Calculated properties

| Formula | Case | Theory | Remark | Infrared intensity (per cell, field normal to the surface) [km/mol] |
|---|---|---|---|---|
| hydroxylated (101) face of α-cristobalite SiO2 with 4.9 OH nm⁻² present as single silanols | band of the antisymmetric Hf-N stretch of N bonded to two C and Hf (mixed with the rock of CH3 bonded to N; symmetric N-C stretch of CH3 bonded to N; one mode per cell) at the reacting site after the step Zn-O-H* + Hf(NMe2)4 → Zn-O-Hf(NMe2)3* + HNMe2 (earlier: ZnMe2 binds at O-H and loses Me as CH4, then H2O replaces the grafted group's Me with OH, releasing CH4), cell area 1.6 nm² | DFT-PBEsol | not checked against measurements; the product may have lower forms | 0.8 |
| bare Ru(0001) | band of the antisymmetric deformation of CH3 bonded to N (mixed with the umbrella of CH3 bonded to N; the higher in wavenumber of 2 such; 15 modes per cell) at the reacting site after the step Ti(NMe2)4 → Ti(NMe2)3* + NMe2*, 1.0 nm² cell | rev-vdW-DF2 | not checked against measurements; the product may have lower forms | 9.2 |